Q: What does r²SCAN+rVV10 with HSE06 band edges give for hexagonal YCu5(11-21) on top of rhombohedral RbTbSe2(10-14) (remark: this method failed a lab check: a barrier's change between two metals on one substrate; 4f levels left out)?
A: The electron barrier height is 0.43 eV and the hole barrier height is 2.11 eV.

Task: estimate the r²SCAN with HSE06 band edges result for Ge(110) covered by Ta5Sb4 (remark: this method failed its lab check).
Answer: electron barrier height 0.60 eV and hole barrier height 0.05 eV

Task: estimate the r²SCAN+rVV10 with HSE06 band edges result for cubic Al(111) on top of monoclinic As2Se3(010) (remark: this method failed a lab check: a barrier's change between two metals on one substrate).
Answer: electron barrier height 0.90 eV and hole barrier height 1.07 eV

Task: estimate the r²SCAN with HSE06 band edges result for Si(110) covered by Zr5Si3, with Al segregated at the interface (remark: this method failed its lab check).
Answer: electron barrier height 0.61 eV and hole barrier height 0.51 eV

Task: estimate the r²SCAN+rVV10 with HSE06 band edges result for cubic Al(100) on top of monoclinic Ag2ZnSiO4(010) (remark: this method failed a lab check: a barrier's change between two metals on one substrate).
Answer: electron barrier height 0.05 eV and hole barrier height 2.12 eV

Q: What does r²SCAN with HSE06 band edges give for ZnO(10-10) covered by ScAu (remark: this method failed its lab check)?
A: The electron barrier height is -0.18 eV and the hole barrier height is 2.68 eV.

Task: estimate the r²SCAN with HSE06 band edges result for GaN(0001) covered by LaS (remark: this method failed its lab check).
Answer: electron barrier height 0.06 eV and hole barrier height 3.10 eV

Task: estimate the r²SCAN with hybrid band edges result for the interface between a-Be0.7Ta0.3O0.88N0.38 and 4H-SiC (remark: a learned potential made the glass; this method failed a lab check: barrier for electrons).
Answer: conduction band step from 4H-SiC to Be0.7Ta0.3O0.88N0.38 0.131 eV

Q: What does r²SCAN with HSE06 band edges give for CuS2 on Ge(001) (remark: this method failed its lab check)?
A: The electron barrier height is 0.31 eV and the hole barrier height is 0.34 eV.

Task: estimate the r²SCAN with HSE06 band edges result for In2AsP(110) covered by Yb3Si5 (remark: this method failed a lab check: a barrier's change between two contacts on one III–V crystal; this method failed a lab check: a barrier's change between two nitrides or other such compounds on Si or Ge).
Answer: electron barrier height -0.13 eV and hole barrier height 0.88 eV

Q: What does r²SCAN+rVV10 with HSE06 band edges give for cubic Ta(110) on top of orthorhombic Zr3N4(101) (remark: this method failed a lab check: a barrier's change between two metals on one substrate)?
A: The electron barrier height is -0.05 eV and the hole barrier height is 2.01 eV.

Q: What does r²SCAN+rVV10 with HSE06 band edges give for 1L-ZrSe3 on a HfN(100) electrode (remark: the sheet didn't stay whole; this method failed a lab check: a barrier's change between two contacts, against spectra)?
A: The electron barrier height is 0.261 eV and the hole barrier height is 0.963 eV.

Experiment gives Ni on CdS a Schottky barrier for electrons of 0.45 eV (300 K, vacuum cleaved, photoresponse).
Task: estimate the r²SCAN with HSE06 band edges result for CdS(0001) covered by Ni (remark: this method failed a lab check: a barrier's change between two contacts on one III–V crystal; this method failed a lab check: a barrier's change between two nitrides or other such compounds on Si or Ge).
Answer: electron barrier height 0.29 eV and hole barrier height 1.87 eV

Task: estimate the r²SCAN+rVV10 with HSE06 band edges result for 1L-GeSe on a NiTe2 electrode (remark: this method failed a lab check: a barrier's change between two contacts, against spectra).
Answer: electron barrier height 1.21 eV and hole barrier height 0.66 eV

Task: estimate the r²SCAN+rVV10 with HSE06 band edges result for cubic YSe(100) on top of rhombohedral Sr3V2O8(0001) (remark: this method failed a lab check: a barrier's change between two metals on one substrate).
Answer: electron barrier height 0.47 eV and hole barrier height 4.76 eV

Task: estimate the r²SCAN with HSE06 band edges result for InGaP2(001) covered by YIr2 (remark: this method failed its lab check).
Answer: electron barrier height 0.56 eV and hole barrier height 1.17 eV

Q: What does r²SCAN with HSE06 band edges give for Ga2AsSb(110) covered by Zr5Si3 (remark: this method failed a lab check: a barrier's change between two contacts on one III–V crystal; this method failed a lab check: a barrier's change between two nitrides or other such compounds on Si or Ge)?
A: The electron barrier height is 0.14 eV and the hole barrier height is 0.27 eV.

Q: What does r²SCAN with hybrid band edges give for the interface between a-In0.7Ti0.3O1.2N0.3 and 4H-SiC (remark: a learned potential made the glass; this method failed a lab check: barrier for electrons)?
A: The conduction band step from 4H-SiC to In0.7Ti0.3O1.2N0.3 is -1.691 eV.

Q: What does r²SCAN with HSE06 band edges give for 6H-SiC(000-1) covered by ScRe2 (remark: this method failed its lab check)?
A: The electron barrier height is 0.75 eV and the hole barrier height is 2.16 eV.

Q: What does r²SCAN+rVV10 with HSE06 band edges give for rhombohedral PtTe(0001) on top of tetragonal ZrSiO4(100) (remark: this method failed a lab check: a barrier's change between two metals on one substrate)?
A: The electron barrier height is 2.31 eV and the hole barrier height is 4.18 eV.

Task: estimate the r²SCAN+rVV10 with HSE06 band edges result for Cmcm TaB(001) on P63/mmc MoSe2(0001) (remark: this method failed a lab check: a barrier's change between two metals on one substrate).
Answer: electron barrier height 0.40 eV and hole barrier height 1.00 eV

Q: What does r²SCAN with HSE06 band edges give for Si(100) covered by EuSi2, with Te segregated at the interface (remark: this method failed its lab check)?
A: The electron barrier height is 0.44 eV and the hole barrier height is 0.68 eV.

Task: estimate the r²SCAN+rVV10 with HSE06 band edges result for 1L-antimonene on an Au(110) electrode (remark: this method failed a lab check: a barrier's change between two contacts, against spectra).
Answer: electron barrier height 0.751 eV and hole barrier height 0.718 eV

Q: What does r²SCAN with HSE06 band edges give for AlN(000-1) covered by Be5Au (remark: this method failed its lab check)?
A: The electron barrier height is 1.95 eV and the hole barrier height is 3.66 eV.

Q: What does r²SCAN+rVV10 with HSE06 band edges give for W(110) (Im-3m) on top of cubic Ca2Nb2O7(110) (remark: this method failed a lab check: a barrier's change between two metals on one substrate)?
A: The electron barrier height is 0.42 eV and the hole barrier height is 2.50 eV.

Task: estimate the r²SCAN with HSE06 band edges result for Si(111) covered by NiSi2, with La segregated at the interface (remark: this method failed its lab check).
Answer: electron barrier height 0.71 eV and hole barrier height 0.41 eV

Task: estimate the r²SCAN result for Sn in place of Si at the interface of Sc3Si5(11-20) on Si(001) (1.12×10¹⁴ per cm²) (remark: an idealized interface; this method failed its lab check).
Answer: Schottky barrier height for electrons, φ_Bn 0.12 eV and valence-band Schottky barrier 0.65 eV

Task: estimate the r²SCAN+rVV10 with HSE06 band edges result for hexagonal NbSe2(0001) on top of cubic CaF2(111) (remark: this method failed a lab check: a barrier's change between two metals on one substrate).
Answer: electron barrier height 5.32 eV and hole barrier height 4.17 eV

Experiment gives Cu on AlSb a Schottky barrier for holes of 0.44 eV (p-type).
Task: estimate the r²SCAN+rVV10 with HSE06 band edges result for cubic Cu(110) on top of cubic AlSb(110) (remark: this method failed a lab check: a barrier's change between two metals on one substrate).
Answer: electron barrier height 0.88 eV and hole barrier height 0.67 eV

Q: What does r²SCAN+rVV10 with HSE06 band edges give for 1L-ZrNCl on an Al(111) electrode (remark: this method failed a lab check: a barrier's change between two contacts, against spectra)?
A: The electron barrier height is 0.196 eV and the hole barrier height is 2.685 eV.

Q: What does r²SCAN with HSE06 band edges give for AlGaN2(000-1) covered by ZrNi (remark: this method failed its lab check)?
A: The electron barrier height is 1.57 eV and the hole barrier height is 2.61 eV.

Task: estimate the r²SCAN+rVV10 with HSE06 band edges result for cubic Au(100) on top of tetragonal LaSF(001) (remark: this method failed a lab check: a barrier's change between two metals on one substrate).
Answer: electron barrier height 0.01 eV and hole barrier height 2.34 eV